Calculated properties

1. amorphous HfO2 with 6.7 OH per nm², reaction O-H* + HfCp(NMe2)3 → O-Hf(C5H5)(NMe2)2* + HNMe2 (HfCp(NMe2)3 = (cyclopentadienyl)tris(dimethylamido)hafnium) at a full inhibitor layer of 1-hexyne (bound by BuCCH + OH* → C6H9* + H2O; 5.0 per nm²), 1.19 nm² cell, gas at 10 Pa: transition-state theory on rev-vdW-DF2//r2SCAN+rVV10 (remark: not checked against measurements; from a constrained structure, not a true saddle; one patch of a glass that a learned potential made; with estimated vibrations) Ea(from adsorbed state, 250 °C) in the Arrhenius rate law 8.05 eV, log10(k/s⁻¹) from the adsorbed state at 250 °C -69.5, log10 of the reaction probability per impingement at T = 250 °C -82.5
2. TiN (100), bare, reaction Mo(CO)6 → Mo(CO)5* + CO* at a full inhibitor layer of pyrrole (bound by pyrrole → C4H4N* + ½ H2; 3.9 per nm²), surface cell area 1.78 nm²: rev-vdW-DF2//r2SCAN+rVV10 (remark: not checked against measurements; from a constrained structure, not a true saddle; the inhibitors move aside, over an unknown barrier) transition-state energy relative to the separated reactants 1.95 eV, energy barrier with respect to the adsorbed state 2.28 eV, change in transition-state energy on inhibition, inhibited minus uninhibited, most favourable site on each surface 2.52 eV